Simulation summary

PBEsol ΔSCF on r2SCAN+rVV10 geometries run on p(2×2) asymmetric-dimer reconstruction of clean Si(100), surface Si atom (bonded to 3 Si, and to N of the adsorbate; 0.3 Å below the adsorbate-free surface's top heavy atom) beside reacted Ta(NtBu)(NEt2)3 (split into C12H29N3Ta (on Si) and C4H10N (on Si)), surface coverage 0.42 nm⁻² (remark: its lab check passed, but had no case like this; other products may be lower) finished: Si 2p3/2 binding energy (referenced to the vacuum level of the adsorbate-free surface, calibrated to one measured line) = 105.04 eV, Si 2p3/2 chemical shift referenced to the substrate's own Si 2p3/2 line = 0.70 eV
PBEsol on r2SCAN geometries run on hexagonal VN (vanadium nitride) (P-6m2, #187), silicon on the vanadium site, Δμ_i ≤ 0 and vacancy E_f ≥ 0 as the only bounds on the rich limits, no limits from other compounds (remark: not checked against measurements) finished: defect formation energy of dissolved Si, V-rich chemical potentials, bulk Si reference = 3.55 eV, defect formation energy of dissolved Si, N-rich chemical potentials, bulk Si reference = 0.80 eV
HSE06 ΔSCF run on 4H-SiC(0001)/Al2O3 interface structure, O atom (bonded to 4 Al at 1.78 to 2.13 Å; 3.4 Å from the defect's centre; 5.1 Å into the amorphous Al2O3 from the interface at the C face (000-1) of 4H-SiC) at an O vacancy (charge +2; 5.3 Å into the amorphous Al2O3 from the interface at the C face (000-1) of 4H-SiC) in a stack (remark: atoms' shifts narrowly missed their lab check; one small model of the interface; includes a wider rearrangement of the stack) finished: O 1s BE shift vs. the same atom without the defect = 1.00 eV
HSE06 ΔSCF on r2SCAN geometries run on baddeleyite-type hafnium oxide, complex of a nitrogen interstitial defect and titanium on the hafnium site, charge +3, atom: N with 3 O at 1.40 to 1.44 Å, 1 Ti at 2.29 Å and 2 Hf at 2.84 to 2.88 Å, part of the defect (remark: such values missed their lab check) finished: N 1s core-level binding energy shift relative to substitutional N on the O site in charge state -1 = 9.83 eV